rev-vdW-DF2 gives an ordered monolayer of the phosphonic acid C12H24F3O3P (R-PO(OH)2 → RPO3H* + ½ H2, R = 12,12,12-trifluorododecyl) on pristine Ni(111) (3.85 molecules per nm², 1 per cell) (remark: this kind of calculation missed its lab check; such tilts were far too large) a tail tilt angle θ from the surface normal of 51 deg.